{"compound": "InGaZnO₄ (amorphous)", "system": "O atom (neighbours Zn at 2.06 Å (which has 4 O), In at 2.11 Å (5 O), In at 2.15 Å (5 O), In at 2.24 Å (6 O); 2.32 Å from the defect) at an O vacancy (charge +2; the missing O was bonded to 2 In, 1 Ga and 1 Zn; nearest metals In at 2.3 Å, In at 2.3 Å, Zn at 2.5 Å, Ga at 2.9 Å and Ga at 3.2 Å), 1 eV broadening, energy scale calibrated to ZnO's measured peak", "method": "r2SCAN with half a core hole", "remark": "not checked against measurements; a learned potential made the glass", "peak cross-section of the O K-edge absorption (1st of 3 peaks) [Mb]": 1.24, "peak cross-section of the O K-edge absorption (2nd of 3 peaks) [Mb]": 0.83, "peak cross-section of the O K-edge absorption (3rd of 3 peaks) [Mb]": 0.84}